DFT results

Compound & Symmetry & System & Theory & Result \\
\hline
tetragonal ordered Sn$_{0.75}$Si$_{0.25}$ & P-4m2, tetragonal & - & DFT (r2SCAN) & formation energy 0.1 eV/atom \\
orthorhombic HfN$_4$Ti$_2$Zr & Pmmm, orthorhombic & biaxial ε$_∥$ = +0.8%, (010) plane & DFT (PBEsol) & density of states within about 0.2 eV of the Fermi level 0.403 states/eV per atom; energy relative to the unstrained cell 2.623 meV/atom; mean in-plane stress, positive in tension 4.885 GPa \\
ScIn2GaO6 & R3 & +3% biaxial strain in the (10-10) plane & SevenNet-l3i5 (machine-learned potential) & energy relative to the unstrained cell 16.00 meV/atom; mean in-plane stress, positive in tension 6.893 GPa \\
rhombohedral F$_{12}$PdPtRb$_4$ & R-3m, rhombohedral & biaxial ε$_∥$ = -2.4%, (0001) plane & hybrid DFT (HSE06) & calculated band gap 3.6 eV \\